Simulation summary

[PBEsol] NbLaBa2O6 (C2/m), +1.5% biaxial strain in the (010) plane, other dimensions held: total energy per atom referenced to zero strain = 6.046 meV per atom, half-trace of the in-plane stress tensor (compression negative) = 4.273 GPa
[SevenNet-l3i5 (machine-learned potential)] ZnMgO2 (P3m1), +1% biaxial strain in the (0001) plane: total energy per atom referenced to zero strain = 1.459 meV per atom, half-trace of the in-plane stress tensor (compression negative) = 1.872 GPa
[PET-OMAD-S+D3(BJ) (machine-learned potential)] Ga2SeS (P-6m2), -2% uniaxial strain along [1-100]: total energy per atom referenced to zero strain = 2.735 meV per atom, uniaxial normal stress (compression negative) = -1.984 GPa
[PBE] bismuth telluride (Bi2Te3), freestanding sheet, -0.5% biaxial strain in its plane: total energy per atom referenced to zero strain = 0.388 meV per atom, mean normal membrane stress (tension positive) = -0.341 N/m
[SevenNet-l3i5 (machine-learned potential)] NbTaLi2O6 (R3), -2% biaxial strain in the (0001) plane: total energy per atom referenced to zero strain = 5.736 meV per atom, half-trace of the in-plane stress tensor (compression negative) = -4.263 GPa
[PET-OMat-S (machine-learned potential)] Cu2Pt3Co (P3m1), -4.5% biaxial strain in the (11-20) plane, other dimensions held: total energy per atom referenced to zero strain = 91.20 meV per atom, half-trace of the in-plane stress tensor (compression negative) = -26.66 GPa
[Stillinger-Weber (force field)] HgCd6Te7 (R3m), +3% uniaxial strain along [0001]: total energy per atom referenced to zero strain = 5.419 meV per atom, uniaxial normal stress (compression negative) = 1.722 GPa
[PET-OMat-S (machine-learned potential)] Ga4SrBaTe8 (C2), -0.75% uniaxial strain along [001]: total energy per atom referenced to zero strain = 0.179 meV per atom, uniaxial normal stress (compression negative) = -0.223 GPa
[PET-OMat-S+D3(BJ) (machine-learned potential)] Sr2BiAsO6 (I4/m), -1.5% biaxial strain in the (001) plane: total energy per atom referenced to zero strain = 4.731 meV per atom, half-trace of the in-plane stress tensor (compression negative) = -3.737 GPa
[PET-OMat-S (machine-learned potential)] Co3Ru3Ta2 (Pmmm), +6.75% shear strain between [010] and [100]: total energy per atom referenced to zero strain = 30.07 meV per atom, stress in shear = 10.60 GPa
[PBEsol] Al4PAs3 (P-43m), +2% uniaxial strain along [001]: total energy per atom referenced to zero strain = 2.077 meV per atom, uniaxial normal stress (compression negative) = 1.555 GPa
[PBEsol] AgBiO2 (C2/m), +2.4% uniaxial strain along [001], other dimensions held: total energy per atom referenced to zero strain = 1.884 meV per atom, uniaxial normal stress (compression negative) = 1.614 GPa
[SevenNet-l3i5+D3(BJ) (machine-learned potential)] magnesium oxide (MgO) (P42/mnm), -2% uniaxial strain along [001]: total energy per atom referenced to zero strain = 1.799 meV per atom, uniaxial normal stress (compression negative) = -2.338 GPa
[PET-OMat-S (machine-learned potential)] MnP-type PdSi (Pnma), +1.5% biaxial strain in the (001) plane: total energy per atom referenced to zero strain = 3.728 meV per atom, half-trace of the in-plane stress tensor (compression negative) = 2.622 GPa
[PET-OMat-S (machine-learned potential)] Ta2NbSi6 (C222), -0.8% biaxial strain in the (100) plane: total energy per atom referenced to zero strain = 2.571 meV per atom, half-trace of the in-plane stress tensor (compression negative) = -3.553 GPa
[MACE-MPA-0 (machine-learned potential)] FeMg3F8 (Cmmm), +5.4% shear strain between [010] and [100]: total energy per atom referenced to zero strain = 2.509 meV per atom, stress in shear = 1.258 GPa
[MACE-MPA-0 (machine-learned potential)] FeNi3 (Pmmn), +4.5% shear strain between [100] and [001]: total energy per atom referenced to zero strain = 5.281 meV per atom, stress in shear = 3.330 GPa
[SevenNet-0 (machine-learned potential)] Cu2Mn (Pnma), +1.5% uniaxial strain along [100] (remark: doubtful: it relaxed to a cell whose proportions differ from the given one's by over 8%): total energy per atom referenced to zero strain = 0.742 meV per atom, uniaxial normal stress (compression negative) = 1.228 GPa
[PET-OMat-S+D3(BJ) (machine-learned potential)] PtSnS4 (C2/m), -1.5% uniaxial strain along [001]: total energy per atom referenced to zero strain = 1.891 meV per atom, uniaxial normal stress (compression negative) = -1.934 GPa
[LDA] Al2InP3 (P3m1), -1% uniaxial strain along [1-100]: total energy per atom referenced to zero strain = 0.755 meV per atom, uniaxial normal stress (compression negative) = -1.112 GPa
[PET-OMAD-S (machine-learned potential)] Al2GaP3 (P3m1), -0.5% biaxial strain in the (11-20) plane: total energy per atom referenced to zero strain = 0.513 meV per atom, half-trace of the in-plane stress tensor (compression negative) = -0.818 GPa
[r2SCAN+SOC] Ti12In2TlSn (P-6m2), +2.25% uniaxial strain along [0001] (remark: doubtful: it includes the strain energy of another functional's geometry): total energy per atom referenced to zero strain = 1.810 meV per atom
[PET-OMat-S+D3(BJ) (machine-learned potential)] BiSb5Te9, freestanding sheet, +1% uniaxial strain in its plane, at right angles to a shortest lattice vector: total energy per atom referenced to zero strain = 0.489 meV per atom, σ2D (uniaxial, tensile positive) = 0.477 N/m
[MACE-MPA-0 (machine-learned potential)] In3Al2P5 (R3m), +2.4% biaxial strain in the (0001) plane: total energy per atom referenced to zero strain = 13.51 meV per atom, half-trace of the in-plane stress tensor (compression negative) = 3.608 GPa